Computed values

According to r²SCAN, NH4Cu2Mg2Cl7 (Pc) has a volume of 18.7 Å^3/atom. At the r2SCAN+U level, the lanthanum nickel fluoride LaNiF₆ (P1̄) shows a magnetic moment of 0.00 Bohr magnetons per atom. According to B3LYP, chalcopyrite BeSiAs₂ (I4̄2d) has a volume of 19.5 Å^3/atom. At the r2SCAN+rVV10 level, a (010) slab of platinum tin selenide Pt₃Sn₄Se₄ (P1) shows a γ_surf of 0.23 J/m^2.